Crystal  Space group  lab value  Method  Remark  Result
rock-salt niobium monocarbide  Fm-3m  Debye temperature 761 K (calorimetric, per gram-atom of alloy, low-temperature heat capacity)  DFT (r2SCAN)  metallic, and in good metals electrons carry most of the heat  electronic part of the thermal conductivity at 300 K derived from the electrical resistivity via the W–F law 31 W m⁻¹ K⁻¹; B/G ratio 1.46; P-wave velocity V<sub>P</sub> 8.80 km s⁻¹; v<sub>t</sub> 5.27 km s⁻¹; Debye-averaged speed of sound 5.83 km s⁻¹; Debye temperature θ<sub>D</sub> 774 K; κ<sub>min</sub> 2.1 W m⁻¹ K⁻¹
monoclinic Y<sub>2</sub>Pd<sub>5</sub>Au<sub>5</sub>  C2/m  -  DFT (r2SCAN)  metallic, and in good metals electrons carry most of the heat  electronic part of the thermal conductivity at 300 K derived from the electrical resistivity via the W–F law 60 W m⁻¹ K⁻¹; B/G ratio 3.46; P-wave velocity V<sub>P</sub> 3.80 km s⁻¹; v<sub>t</sub> 1.74 km s⁻¹; Debye-averaged speed of sound 1.96 km s⁻¹; Debye temperature θ<sub>D</sub> 224 K; κ<sub>min</sub> 0.60 W m⁻¹ K⁻¹
rhombohedral Ti<sub>2</sub>RhN  R-3m  -  DFT (r2SCAN)  metallic, and in good metals electrons carry most of the heat  electronic part of the thermal conductivity at 300 K derived from the electrical resistivity via the W–F law 20 W m⁻¹ K⁻¹; B/G ratio 2.70; P-wave velocity V<sub>P</sub> 6.86 km s⁻¹; v<sub>t</sub> 3.42 km s⁻¹; Debye-averaged speed of sound 3.84 km s⁻¹; Debye temperature θ<sub>D</sub> 495 K; κ<sub>min</sub> 1.4 W m⁻¹ K⁻¹
Ti3VC4  I4/mmm  -  DFT (r2SCAN)  metallic, and in good metals electrons carry most of the heat  electronic part of the thermal conductivity at 300 K derived from the electrical resistivity via the W–F law 24 W m⁻¹ K⁻¹; B/G ratio 1.35; P-wave velocity V<sub>P</sub> 10.4 km s⁻¹; v<sub>t</sub> 6.32 km s⁻¹; Debye-averaged speed of sound 6.98 km s⁻¹; Debye temperature θ<sub>D</sub> 971 K; κ<sub>min</sub> 2.8 W m⁻¹ K⁻¹
tetragonal HfNi<sub>2</sub>B<sub>2</sub>  I4/mmm  -  DFT (r2SCAN)  metallic, and in good metals electrons carry most of the heat  electronic part of the thermal conductivity at 300 K derived from the electrical resistivity via the W–F law 55 W m⁻¹ K⁻¹; B/G ratio 1.61; P-wave velocity V<sub>P</sub> 6.67 km s⁻¹; v<sub>t</sub> 3.89 km s⁻¹; Debye-averaged speed of sound 4.31 km s⁻¹; Debye temperature θ<sub>D</sub> 594 K; κ<sub>min</sub> 1.7 W m⁻¹ K⁻¹
rhombohedral La<sub>8</sub>GeAs<sub>3</sub>Se<sub>4</sub>  R-3m  -  r²SCAN+rVV10  metallic, and in good metals electrons carry most of the heat  electronic thermal conductivity at 300 K from the Wiedemann–Franz law (r2SCAN) 32 W m⁻¹ K⁻¹; B/G ratio 1.73; P-wave velocity V<sub>P</sub> 4.53 km s⁻¹; v<sub>t</sub> 2.59 km s⁻¹; Debye-averaged speed of sound 2.88 km s⁻¹; Debye temperature θ<sub>D</sub> 279 K; κ<sub>min</sub> 0.57 W m⁻¹ K⁻¹
orthorhombic CaNiPd  Imma  -  DFT (r2SCAN)  metallic, and in good metals electrons carry most of the heat  electronic part of the thermal conductivity at 300 K derived from the electrical resistivity via the W–F law 32 W m⁻¹ K⁻¹; B/G ratio 2.36; P-wave velocity V<sub>P</sub> 4.89 km s⁻¹; v<sub>t</sub> 2.55 km s⁻¹; Debye-averaged speed of sound 2.85 km s⁻¹; Debye temperature θ<sub>D</sub> 331 K; κ<sub>min</sub> 0.84 W m⁻¹ K⁻¹
rhombohedral Ir<sub>3</sub>Cu  R-3m  -  DFT (r2SCAN)  metallic, and in good metals electrons carry most of the heat  electronic part of the thermal conductivity at 300 K derived from the electrical resistivity via the W–F law 110 W m⁻¹ K⁻¹; B/G ratio 1.87; P-wave velocity V<sub>P</sub> 5.24 km s⁻¹; v<sub>t</sub> 2.93 km s⁻¹; Debye-averaged speed of sound 3.26 km s⁻¹; Debye temperature θ<sub>D</sub> 406 K; κ<sub>min</sub> 1.1 W m⁻¹ K⁻¹
MoNiP2  P63/mmc  -  DFT (r2SCAN)  metallic, and in good metals electrons carry most of the heat  electronic part of the thermal conductivity at 300 K derived from the electrical resistivity via the W–F law 34 W m⁻¹ K⁻¹; B/G ratio 1.71; P-wave velocity V<sub>P</sub> 7.27 km s⁻¹; v<sub>t</sub> 4.17 km s⁻¹; Debye-averaged speed of sound 4.63 km s⁻¹; Debye temperature θ<sub>D</sub> 581 K; κ<sub>min</sub> 1.5 W m⁻¹ K⁻¹
tetragonal SrYAg<sub>2</sub>  P4/mmm  -  DFT (r2SCAN)  metallic, and in good metals electrons carry most of the heat  electronic part of the thermal conductivity at 300 K derived from the electrical resistivity via the W–F law 35 W m⁻¹ K⁻¹; B/G ratio 2.41; P-wave velocity V<sub>P</sub> 3.39 km s⁻¹; v<sub>t</sub> 1.75 km s⁻¹; Debye-averaged speed of sound 1.96 km s⁻¹; Debye temperature θ<sub>D</sub> 196 K; κ<sub>min</sub> 0.43 W m⁻¹ K⁻¹
tetragonal Zr<sub>2</sub>AgAl  P4/mmm  -  DFT (r2SCAN)  metallic, and in good metals electrons carry most of the heat  electronic part of the thermal conductivity at 300 K derived from the electrical resistivity via the W–F law 21 W m⁻¹ K⁻¹; B/G ratio 2.78; P-wave velocity V<sub>P</sub> 4.87 km s⁻¹; v<sub>t</sub> 2.40 km s⁻¹; Debye-averaged speed of sound 2.69 km s⁻¹; Debye temperature θ<sub>D</sub> 299 K; κ<sub>min</sub> 0.75 W m⁻¹ K⁻¹
tetragonal HfNbMo<sub>2</sub>  P4/mmm  -  DFT (r2SCAN)  metallic, and in good metals electrons carry most of the heat  electronic part of the thermal conductivity at 300 K derived from the electrical resistivity via the W–F law 46 W m⁻¹ K⁻¹; B/G ratio 4.75; P-wave velocity V<sub>P</sub> 4.69 km s⁻¹; v<sub>t</sub> 1.90 km s⁻¹; Debye-averaged speed of sound 2.15 km s⁻¹; Debye temperature θ<sub>D</sub> 247 K; κ<sub>min</sub> 0.70 W m⁻¹ K⁻¹
hexagonal Zr<sub>5</sub>Ga<sub>3</sub>O  P6<sub>3</sub>/mcm  -  DFT (r2SCAN)  metallic, and in good metals electrons carry most of the heat  electronic part of the thermal conductivity at 300 K derived from the electrical resistivity via the W–F law 5.3 W m⁻¹ K⁻¹; B/G ratio 1.66; P-wave velocity V<sub>P</sub> 5.88 km s⁻¹; v<sub>t</sub> 3.40 km s⁻¹; Debye-averaged speed of sound 3.77 km s⁻¹; Debye temperature θ<sub>D</sub> 430 K; κ<sub>min</sub> 1.0 W m⁻¹ K⁻¹
monoclinic TaV<sub>5</sub>C<sub>4</sub>  C2/m  -  DFT (r2SCAN)  metallic, and in good metals electrons carry most of the heat  electronic part of the thermal conductivity at 300 K derived from the electrical resistivity via the W–F law 14 W m⁻¹ K⁻¹; B/G ratio 2.01; P-wave velocity V<sub>P</sub> 7.39 km s⁻¹; v<sub>t</sub> 4.04 km s⁻¹; Debye-averaged speed of sound 4.50 km s⁻¹; Debye temperature θ<sub>D</sub> 606 K; κ<sub>min</sub> 1.8 W m⁻¹ K⁻¹
Sc2AgGa3  P3m1  -  DFT (r2SCAN)  metallic, and in good metals electrons carry most of the heat  electronic part of the thermal conductivity at 300 K derived from the electrical resistivity via the W–F law 25 W m⁻¹ K⁻¹; B/G ratio 1.59; P-wave velocity V<sub>P</sub> 5.16 km s⁻¹; v<sub>t</sub> 3.02 km s⁻¹; Debye-averaged speed of sound 3.35 km s⁻¹; Debye temperature θ<sub>D</sub> 378 K; κ<sub>min</sub> 0.90 W m⁻¹ K⁻¹
orthorhombic MoPt<sub>2</sub>Si<sub>3</sub>  Pmc2<sub>1</sub>  -  DFT (r2SCAN)  metallic, and in good metals electrons carry most of the heat  electronic part of the thermal conductivity at 300 K derived from the electrical resistivity via the W–F law 34 W m⁻¹ K⁻¹; B/G ratio 2.02; P-wave velocity V<sub>P</sub> 5.67 km s⁻¹; v<sub>t</sub> 3.10 km s⁻¹; Debye-averaged speed of sound 3.45 km s⁻¹; Debye temperature θ<sub>D</sub> 420 K; κ<sub>min</sub> 1.1 W m⁻¹ K⁻¹
tetragonal CaScRh<sub>2</sub>  P4/mmm  -  DFT (r2SCAN)  metallic, and in good metals electrons carry most of the heat  electronic part of the thermal conductivity at 300 K derived from the electrical resistivity via the W–F law 210 W m⁻¹ K⁻¹; B/G ratio 2.42; P-wave velocity V<sub>P</sub> 4.86 km s⁻¹; v<sub>t</sub> 2.51 km s⁻¹; Debye-averaged speed of sound 2.81 km s⁻¹; Debye temperature θ<sub>D</sub> 319 K; κ<sub>min</sub> 0.80 W m⁻¹ K⁻¹
orthorhombic Nb<sub>7</sub>B<sub>4</sub>C<sub>4</sub>  Immm  -  DFT (r2SCAN)  metallic, and in good metals electrons carry most of the heat  electronic part of the thermal conductivity at 300 K derived from the electrical resistivity via the W–F law 26 W m⁻¹ K⁻¹; B/G ratio 1.47; P-wave velocity V<sub>P</sub> 8.62 km s⁻¹; v<sub>t</sub> 5.15 km s⁻¹; Debye-averaged speed of sound 5.70 km s⁻¹; Debye temperature θ<sub>D</sub> 765 K; κ<sub>min</sub> 2.1 W m⁻¹ K⁻¹
rhombohedral Ca<sub>2</sub>Pt<sub>3</sub>Sn  R-3m  -  DFT (r2SCAN)  metallic, and in good metals electrons carry most of the heat  electronic part of the thermal conductivity at 300 K derived from the electrical resistivity via the W–F law 44 W m⁻¹ K⁻¹; B/G ratio 2.44; P-wave velocity V<sub>P</sub> 4.14 km s⁻¹; v<sub>t</sub> 2.13 km s⁻¹; Debye-averaged speed of sound 2.39 km s⁻¹; Debye temperature θ<sub>D</sub> 262 K; κ<sub>min</sub> 0.64 W m⁻¹ K⁻¹
hexagonal Sc<sub>3</sub>NiAl<sub>3</sub>Si<sub>2</sub>  P-62m  -  DFT (r2SCAN)  metallic, and in good metals electrons carry most of the heat  electronic part of the thermal conductivity at 300 K derived from the electrical resistivity via the W–F law 25 W m⁻¹ K⁻¹; B/G ratio 1.33; P-wave velocity V<sub>P</sub> 7.83 km s⁻¹; v<sub>t</sub> 4.80 km s⁻¹; Debye-averaged speed of sound 5.30 km s⁻¹; Debye temperature θ<sub>D</sub> 620 K; κ<sub>min</sub> 1.5 W m⁻¹ K⁻¹
tetragonal BaLaTi<sub>2</sub>O<sub>5</sub>  P4/mmm  -  r²SCAN+U  metallic, and in good metals electrons carry most of the heat  electronic thermal conductivity at 300 K from the Wiedemann–Franz law (r2SCAN) 14 W m⁻¹ K⁻¹; B/G ratio 1.90; P-wave velocity V<sub>P</sub> 6.54 km s⁻¹; v<sub>t</sub> 3.64 km s⁻¹; Debye-averaged speed of sound 4.05 km s⁻¹; Debye temperature θ<sub>D</sub> 505 K; κ<sub>min</sub> 1.3 W m⁻¹ K⁻¹
BaNi2Si2  Cmcm  -  DFT (r2SCAN)  metallic, and in good metals electrons carry most of the heat  electronic part of the thermal conductivity at 300 K derived from the electrical resistivity via the W–F law 28 W m⁻¹ K⁻¹; B/G ratio 1.73; P-wave velocity V<sub>P</sub> 4.84 km s⁻¹; v<sub>t</sub> 2.77 km s⁻¹; Debye-averaged speed of sound 3.08 km s⁻¹; Debye temperature θ<sub>D</sub> 339 K; κ<sub>min</sub> 0.79 W m⁻¹ K⁻¹
monoclinic Zr<sub>2</sub>CO  C2/c  -  DFT (r2SCAN)  metallic, and in good metals electrons carry most of the heat  electronic part of the thermal conductivity at 300 K derived from the electrical resistivity via the W–F law 30 W m⁻¹ K⁻¹; B/G ratio 1.71; P-wave velocity V<sub>P</sub> 7.39 km s⁻¹; v<sub>t</sub> 4.24 km s⁻¹; Debye-averaged speed of sound 4.71 km s⁻¹; Debye temperature θ<sub>D</sub> 602 K; κ<sub>min</sub> 1.6 W m⁻¹ K⁻¹
tetragonal In<sub>2</sub>SbTe  P4/mmm  -  r²SCAN+rVV10  metallic, and in good metals electrons carry most of the heat  electronic thermal conductivity at 300 K from the Wiedemann–Franz law (r2SCAN) 34 W m⁻¹ K⁻¹; B/G ratio 1.89; P-wave velocity V<sub>P</sub> 3.68 km s⁻¹; v<sub>t</sub> 2.05 km s⁻¹; Debye-averaged speed of sound 2.28 km s⁻¹; Debye temperature θ<sub>D</sub> 222 K; κ<sub>min</sub> 0.46 W m⁻¹ K⁻¹